Crystal  Symmetry  Theory  Result
CsV3O8  P21/m  HSE  calculated smallest valence-to-conduction band separation at the same k-point 3.62 eV; calculated E_g (with SOC) 3.47 eV
Ruddlesden-Popper Zn2K3F7  -  HSE  calculated smallest valence-to-conduction band separation at the same k-point 7.98 eV